Computed values

- Fe2Co3PtNi6 (Pm): GGA-PBEsol formation enthalpy -0.04 eV per atom
- HfTi3O8 (Cm), +2.4% biaxial strain in the (010) plane: GGA-PBEsol (remark: doubtful) hole effective mass (harmonic mean over directions) 4.499 m_e, ΔE vs. the undeformed cell 13.63 meV per atom